We ran B2GP-PLYP-D3(BJ)//ωB97X-D3(BJ) on gas-phase CF2I fragmenting into CF2 and atomic iodine (remark: not checked against measurements) and found that its bond dissociation energy (BDE) at 0 K is 0.82 eV. When the W(CO) + NO dissociation channel of the isolated W(CO)(NO) molecule is calculated with r²SCAN-D4//ωB97X-D3(BJ) (remark: not checked against measurements; a ground state's spin is unsure), the bond dissociation energy (BDE) at 0 K is 3.83 eV. We ran PBE0-D3(BJ)//ωB97X-D3(BJ) on the gas-phase dissociation Ta(NtBu) → Ta + NtBu (remark: not checked against measurements; an atom's spin-orbit lowering may be too small) and found that its bond dissociation energy (BDE) at 0 K is 5.68 eV. We ran ωB97M-V//ωB97X-D3(BJ) on the gas-phase dissociation SeEtCl → SeCl + C2H5 (remark: not checked against measurements) and found that its bond dissociation energy (BDE) at 0 K is 2.57 eV. We ran PBE0-D3(BJ)//ωB97X-D3(BJ) on the gas-phase dissociation AlMeBr → AlMe + Br (remark: not checked against measurements) and found that its bond dissociation energy (BDE) at 0 K is 3.09 eV. We ran r²SCAN-D4//ωB97X-D3(BJ) on Si–SiCl3 bond cleavage in gas-phase Si(SiCl3) (remark: not checked against measurements) and found that its bond dissociation energy (BDE) at 0 K is 2.71 eV. When the Ga(SiH3) + SiH3 dissociation channel of the isolated Ga(SiH3)2 molecule is calculated with r²SCAN-D4//ωB97X-D3(BJ) (remark: not checked against measurements), the bond dissociation energy (BDE) at 0 K is 1.56 eV. We ran B2GP-PLYP-D3(BJ)//ωB97X-D3(BJ) on the gas-phase dissociation SiMe(CF3) → SiMe + CF3 (remark: not checked against measurements) and found that its bond dissociation energy (BDE) at 0 K is 3.05 eV. When the gas-phase dissociation B(OiPr)2 → B(OiPr) + OiPr is calculated with PBE0-D3(BJ)//ωB97X-D3(BJ) (remark: not checked against measurements), the bond dissociation energy (BDE) at 0 K is 3.80 eV. We ran PBE0-D3(BJ)//ωB97X-D3(BJ) on the gas-phase dissociation Nb(NtBu)(NEt2)2 → Nb(NEt2)2 + NtBu (remark: not checked against measurements) and found that its bond dissociation energy (BDE) at 0 K is 5.14 eV. We ran ωB97M-V//ωB97X-D3(BJ) on the gas-phase dissociation SeCl(NH2) → Se(NH2) + Cl (remark: not checked against measurements) and found that its bond dissociation energy (BDE) at 0 K is 2.55 eV. When the gas-phase dissociation PH2(NEt2) → PH2 + NEt2 is calculated with r²SCAN-D4//ωB97X-D3(BJ) (remark: not checked against measurements), the bond dissociation energy (BDE) at 0 K is 2.41 eV. We ran CCSD(T)//ωB97X-D3(BJ) on the gas-phase dissociation TiHCl3 → TiHCl2 + Cl (remark: not checked against measurements; some of this molecule's thresholds have a large triples correction) and found that its bond dissociation energy (BDE) at 0 K is 4.31 eV. We ran B2GP-PLYP-D3(BJ)//ωB97X-D3(BJ) on the gas-phase dissociation SiCl3(StBu) → SiCl3 + StBu (remark: not checked against measurements) and found that its bond dissociation energy (BDE) at 0 K is 3.72 eV. When gas-phase MgFCl fragmenting into MgCl and atomic fluorine is calculated with ωB97M-V//ωB97X-D3(BJ) (remark: not checked against measurements), the bond dissociation energy (BDE) at 0 K is 5.99 eV. When the gas-phase dissociation SnCl4(NCMe) → SnCl4 + MeCN (NCMe: acetonitrile) is calculated with ωB97M-V//ωB97X-D3(BJ) (remark: not checked against measurements), the bond dissociation energy (BDE) at 0 K is 0.30 eV.